Crystal, Space group, Theory, Result
BaPbSn intermetallic, P3̄m1, r²SCAN+rVV10, formation energy per atom -0.7 eV per atom
RbSrBr3, Pnma, r²SCAN, density 3.54 g cm⁻³; decomposition energy (negative if stable) 9 meV atom⁻¹; atomization energy per atom 3.57 eV per atom